DFT results

When adsorbed atomic Cl on the (111) surface of copper in Fm-3m (unreconstructed, with the A step (close-packed, with a square microfacet), on the vicinal (557) surface with terraces 12.4 Å wide, one Cl per 7.6 Å of step, with Cl in the terrace's middle, in an hcp hollow, bonded to 3 Cu of the terrace) is calculated with DFT-PBEsol (remark: not checked against measurements), the relative energy ΔE with respect to the most favorable terrace site is 0.04 eV.